Calculations on gaseous VCl3(NMe2)⁺ (singlet, cation of: trichloro(dimethylamido)vanadium) with ωB97X-D3(BJ) yield a min. V-Cl distance (centre to ligand) of 2.061 angstrom, a maximum V–Cl distance (central atom to ligand) of 2.088 angstrom, a r(V-N) of 1.727 angstrom, a minimum Cl-V-Cl angle of 110 °, a max. bond angle Cl-V-Cl of 111 ° and a smallest angle between V–Cl and V–N bonds at the same V atom of 107 °.
Calculations on gaseous VCl3(OEt) (name: trichloro(ethoxo)vanadium) with ωB97X-D3(BJ) yield a min. V-Cl distance (centre to ligand) of 2.137 angstrom, a maximum V–Cl distance (central atom to ligand) of 2.152 angstrom, a r(V-O) of 1.701 angstrom, a minimum Cl-V-Cl angle of 107 °, a max. bond angle Cl-V-Cl of 111 ° and a smallest angle between V–Cl and V–O bonds at the same V atom of 105 °.
With PBE0-D3(BJ), we obtain for gaseous VCl3(hmds) (hmds: bis(trimethylsilyl)amido) a shortest V–Cl bond distance between the central atom and a ligand of 2.158 angstrom, a longest V-Cl bond length, centre to ligand of 2.172 angstrom, a d_V-N (central atom-ligand bond) of 1.784 angstrom, an intrinsic atomic orbital (IAO) charge of the central V atom of 1.21 e and a q(V) of the central atom from Bader analysis of 1.90 e.